Simulation summary

According to LDA, a neutral Ni vacancy in Ta3Ni (Pm-3n) (32-atom cell, Ni-rich) (remark: doubtful: it includes the strain energy of another functional's geometry) has a formation energy of 3.73 eV.
At the MACE-MPA-0 (machine-learned potential) level, a neutral La-on-Pt antisite defect (site 4 of 4) in CaLa3Pt8 (R3m, #160) (48-atom supercell, elemental reference states) shows a formation energy of 2.41 eV.
According to HSE06, a neutral interstitial Cu atom in Ge3Sb2SeTe5 (Cm, #8) (33-atom supercell, elemental reference states) (remark: doubtful: it includes the strain energy of another functional's geometry) has a formation energy of 1.08 eV.
According to r2SCAN, a neutral Cs interstitial in Cs2PdAuO4 (Amm2) (32-atom cell, from the pure elements) has a formation energy of -2.11 eV.
According to r2SCAN, a neutral Al vacancy in Sc2Co3Al (R-3m) (24-atom cell, from the pure elements) (remark: doubtful: the cells may be in different spin or electronic states, so their differences needn't come from the stated change) has a formation energy of 1.22 eV.
At the OFR2 level, a neutral Sr vacancy in SrCaIr2Si2 (P4mm) (24-atom cell, from the pure elements) (remark: doubtful: it includes the strain energy of another functional's geometry) shows a formation energy of 2.47 eV.
At the SevenNet-l3i5 (machine-learned potential) level, a neutral Zr-on-Nb antisite defect in Zr2TiNbN4 (P-6m2, #187) (72-atom supercell, elemental reference states) shows a formation energy of -0.48 eV.
At the r2SCAN+D3(BJ)-ATM level, a neutral S vacancy (site 8 of 10) in ordered W0.8Mo0.2S2 (R3m, #160) (45-atom supercell, elemental reference states) shows a formation energy of 3.45 eV.
At the r2SCAN level, a neutral As vacancy in Al4PAsSb2 (I-4, #82) (40-atom supercell, elemental reference states) shows a formation energy of 4.15 eV.
According to WC, a neutral N vacancy (next to 3 Nb and 3 Ti) in TiNbWN3 (P3m1) (24-atom cell, from the pure elements) (remark: doubtful: it includes the strain energy of another functional's geometry) has a formation energy of 4.94 eV.
At the PET-OMAD-S (machine-learned potential) level, a neutral Hf vacancy in MgHfPt2Sb2 (Fdd2, #43) (24-atom supercell, elemental reference states) shows a formation energy of 2.87 eV.
According to PET-OMAD-S (machine-learned potential), a neutral H interstitial in MgLa2Sn8 (P4/mmm) (33-atom cell, from the pure elements) has a formation energy of 0.29 eV.
At the r2SCAN+SOC level, a neutral Sr vacancy in BaSrAg2Zn2 (P-3m1, #164) (24-atom supercell, elemental reference states) shows a formation energy of 2.56 eV.
At the mBEEF level, a neutral Sn-on-Ge antisite defect (site 5 of 10) in SnGe5 (P3m1, #156) (supercell size: 48 atoms, chemical potential limit: Sn-rich) (remark: doubtful: it includes the strain energy of another functional's geometry) shows a formation energy of 0.22 eV.
At the r2SCAN level, a neutral H interstitial in SnGe3 (I-42d) (32-atom cell, Ge-rich) shows a formation energy of 1.51 eV.
At the r2SCAN level, a neutral Ni vacancy in NbNiSn (F-43m, #216) (24-atom supercell, elemental reference states) shows a formation energy of 0.94 eV.
According to LDA, a neutral Cl vacancy in RbScF2Cl2 (P4/mmm, #123) (24-atom supercell, elemental reference states) (remark: doubtful: it includes the strain energy of another functional's geometry) has a formation energy of 4.67 eV.
At the PET-MAD-S 1.6 (machine-learned potential) level, a neutral Ga-on-Al antisite defect (site 3 of 3) in Ga5Al3AsSb7 (Pmm2, #25) (32-atom supercell, elemental reference states) shows a formation energy of 0.19 eV.
According to SevenNet-0 (machine-learned potential), a neutral O vacancy (3-fold site) in Sc6NbO12 (R-3, #148) (38-atom supercell, elemental reference states) has a formation energy of -0.07 eV.
According to BEEF-vdW, a neutral Cu-on-Zn antisite defect in Cu2ZnGaTe4 (I-42m, #121) (32-atom supercell, elemental reference states) (remark: doubtful: it includes the strain energy of another functional's geometry) has a formation energy of 0.70 eV.
According to PET-OMat-S (machine-learned potential), a neutral Bi-on-Te antisite in In5Bi2Te (Fmm2) (32-atom cell, from the pure elements) has a formation energy of 0.64 eV.
At the LDA level, a neutral Hg-on-Cd antisite defect in Mg2Cd2HgTe5 (C2, #5) (30-atom supercell, elemental reference states) (remark: doubtful: it includes the strain energy of another functional's geometry) shows a formation energy of 0.48 eV.
According to SG4, a neutral interstitial He atom in Ca3Au9Sn2 (C2/m, #12) (28-atom supercell, elemental reference states) (remark: doubtful: it includes the strain energy of another functional's geometry) has a formation energy of 1.21 eV.
According to PET-MAD-S 1.6 (machine-learned potential), a neutral Mo vacancy in TaNb2W2Mo (Amm2) (24-atom cell, from the pure elements) has a formation energy of 3.18 eV.
According to PET-OMat-S (machine-learned potential), a neutral Cu vacancy in BaCu2Al3 (Cmcm, #63) (24-atom supercell, elemental reference states) has a formation energy of 1.37 eV.
According to r2SCAN, a neutral As vacancy (site 2 of 4) in In6PAs4Sb (P3m1, #156) (36-atom supercell, elemental reference states) (remark: doubtful) has a formation energy of 2.87 eV.
At the MACE-MPA-0 (machine-learned potential) level, a neutral N interstitial in Sc3ZnO (P63/m) (30-atom cell, from the pure elements) shows a formation energy of -1.92 eV.
At the MACE-MPA-0 (machine-learned potential) level, a neutral Bi-on-Sb antisite defect in Zr6BiSb (Pm-3, #200) (32-atom supercell, elemental reference states) shows a formation energy of 0.83 eV.
At the AM05 level, a neutral Se vacancy (site 2 of 3) in CdHgSSe (P3m1, #156) (36-atom supercell, elemental reference states) (remark: doubtful: it includes the strain energy of another functional's geometry) shows a formation energy of 1.87 eV.
According to HSE06, a neutral Te vacancy (site 1 of 2) in W3Se2Te4 (P-6m2, #187) (36-atom supercell, elemental reference states) (remark: doubtful: it includes the strain energy of another functional's geometry) has a formation energy of 2.55 eV.
According to r2SCAN, a neutral H vacancy in kieserite-type H2NiSeO5 (36-atom supercell, elemental reference states) has a formation energy of 2.58 eV.
According to HSE06, a neutral Zn interstitial in Mg3ZnO4 (C2/m) (32-atom cell, from the pure elements) (remark: doubtful: it includes the strain energy of another functional's geometry) has a formation energy of 6.22 eV.